Task: estimate the HSE06 hybrid DFT result for monoclinic BeZnCd$_{4}$Te$_{6}$ (Cm, No. 8).
Answer: volume 31.6 Å³ per atom

Q: What does HSE03 give for cubic CoNiAs(110) (F$\bar{4}$3m, No. 216) (7.6 Å film)?
A: The theoretical band gap is 0.00 eV.

Task: estimate the r2SCAN meta-GGA result for orthorhombic PtGaAl$_{4}$ (Fddd, No. 70).
Answer: lattice constant a 8.414 Å, lattice constant b 8.414 Å and lattice constant c 11.92 Å

Task: estimate the HSE06 hybrid DFT result for monoclinic Tl$_{5}$BiSe$_{4}$(110) (C2/m, No. 12) (8.3 Å film).
Answer: theoretical band gap 2.17 eV

Q: What does SCAN+rVV10 give for the point defect $\mathrm{V_{Se}}^{0}$ (site 2 of 4) in trigonal Hf$_{2}$TaSe$_{4}$Te$_{2}$ (P3m1, No. 156) (36-atom cell, from the pure elements) (remark: doubtful: it includes the strain energy of another functional's geometry)?
A: The defect formation energy is 4.23 eV.

Task: estimate the PBEsol+SOC result for Ru2CoAl3 (P4/nmm).
Answer: density of states within about 0.4 eV of the Fermi level 0.682 states/eV per atom

Q: What does AM05 give for the point defect $\mathrm{V_{Zn}}^{0}$ (next to 2 Mg, 1 Ni and 9 Zn) in triclinic MgNiZn$_{11}$ (P$\bar{1}$, No. 2) (26-atom cell, from the pure elements) (remark: doubtful: it includes the strain energy of another functional's geometry)?
A: The defect formation energy is 1.19 eV.

Q: What does BEEF-vdW give for monoclinic LaY$_{2}$Fe$_{2}$Ni$_{7}$ (C2, No. 5)?
A: The net moment is 0.50 μB per atom.